Simulation summary

[r2SCAN + T-matrix and Boltzmann transport] 4H-SiC (P63mc), Co on Si's site, 4H polytype, hexagonal (h) Si site, charge +1, no free-carrier scattering, 1e20 defects/cm³, averaged over directions (remark: this method missed its lab check on dopants that give free carriers; the defect's scattering is probably a little low): phonon thermal conductivity degradation (T = 300 K) = 45 %, increase in inverse thermal conductivity at 300 K = 1.9 m K/kW